Calculated properties

Compound  Symmetry  Method  Result
Na3Ca2PuO6  C2/m  DFT (r2SCAN)  electron density-of-states effective mass 35 m_0; conduction band effective density of states Nc at room temperature 5.1e+21 cm^-3; ΔE to next CB (same spin) 0.37 eV; valence-band hole effective mass 23 m_0; hole DOS mass mdh 16 m_0; effective density of states in the valence band at room temperature 1.6e+21 cm^-3
KBi3O4Cl2  Amm2  DFT (r2SCAN)  electron density-of-states effective mass 1.2 m_0; conduction band effective density of states Nc at room temperature 3.3e+19 cm^-3; CB1–CB2 separation 0.92 eV; valence-band hole effective mass 3.2 m_0; hole DOS mass mdh 8.2 m_0; effective density of states in the valence band at room temperature 5.9e+20 cm^-3
LiAuSe  Fddd  DFT (r2SCAN)  electron density-of-states effective mass 0.28 m_0; conduction band effective density of states Nc at room temperature 3.7e+18 cm^-3; CB1–CB2 separation 0.47 eV; valence-band hole effective mass 0.81 m_0; hole DOS mass mdh 1.3 m_0; effective density of states in the valence band at room temperature 3.8e+19 cm^-3
Gd6UO12  R-3  DFT (r2SCAN)  electron density-of-states effective mass 22 m_0; conduction band effective density of states Nc at room temperature 2.5e+21 cm^-3; ΔE to next CB (same spin) 0.71 eV; valence-band hole effective mass 5.1 m_0; hole DOS mass mdh 17 m_0; effective density of states in the valence band at room temperature 1.7e+21 cm^-3
C10H10Cl2N2S2Zn  C2/c  r²SCAN+rVV10  electron density-of-states effective mass 6.1 m_0; conduction band effective density of states Nc at room temperature 3.8e+20 cm^-3; CB1–CB2 separation 0.00 eV; valence-band hole effective mass 4.5 m_0; hole DOS mass mdh 7.0 m_0; effective density of states in the valence band at room temperature 4.6e+20 cm^-3
ZnFeSi4O10  P4/ncc  r²SCAN+U  electron density-of-states effective mass 0.70 m_0; conduction band effective density of states Nc at room temperature 1.5e+19 cm^-3; ΔE to next CB (same spin) 0.04 eV; hole DOS mass mdh 29 m_0; effective density of states in the valence band at room temperature 4e+21 cm^-3; separation of the two highest valence bands in the VBM spin channel 0.00 eV
LiYHfS4  Imma  DFT (r2SCAN)  electron density-of-states effective mass 0.57 m_0; conduction band effective density of states Nc at room temperature 1.1e+19 cm^-3; CB1–CB2 separation 0.19 eV; valence-band hole effective mass 0.75 m_0; hole DOS mass mdh 0.91 m_0; effective density of states in the valence band at room temperature 2.2e+19 cm^-3
ordered SnI0.5Cl1.5  C2/m  r²SCAN+rVV10  electron density-of-states effective mass 0.66 m_0; conduction band effective density of states Nc at room temperature 1.4e+19 cm^-3; CB1–CB2 separation 0.61 eV; valence-band hole effective mass 2.9 m_0; hole DOS mass mdh 4.7 m_0; effective density of states in the valence band at room temperature 2.6e+20 cm^-3
CrVMoO7  P-1  r²SCAN+U  electron density-of-states effective mass 8.7 m_0; conduction band effective density of states Nc at room temperature 6.4e+20 cm^-3; ΔE to next CB (same spin) 0.01 eV; valence-band hole effective mass 13 m_0; hole DOS mass mdh 7.0 m_0; effective density of states in the valence band at room temperature 4.7e+20 cm^-3
YTaPd2Sn2  Pmn2_1  DFT (r2SCAN)  electron density-of-states effective mass 1.3 m_0; conduction band effective density of states Nc at room temperature 3.9e+19 cm^-3; CB1–CB2 separation 0.00 eV; valence-band hole effective mass 0.77 m_0; hole DOS mass mdh 1.1 m_0; effective density of states in the valence band at room temperature 3.1e+19 cm^-3
LiPbVCl6  P312  r²SCAN+U  electron density-of-states effective mass 9.9 m_0; conduction band effective density of states Nc at room temperature 7.9e+20 cm^-3; ΔE to next CB (same spin) 1.17 eV; valence-band hole effective mass 7.9 m_0; hole DOS mass mdh 8.6 m_0; effective density of states in the valence band at room temperature 6.3e+20 cm^-3
CoInTiSe3  P21/m  DFT (r2SCAN)  electron density-of-states effective mass 2.7 m_0; conduction band effective density of states Nc at room temperature 1.1e+20 cm^-3; ΔE to next CB (same spin) 0.03 eV; valence-band hole effective mass 2.5 m_0; hole DOS mass mdh 3.7 m_0; effective density of states in the valence band at room temperature 1.8e+20 cm^-3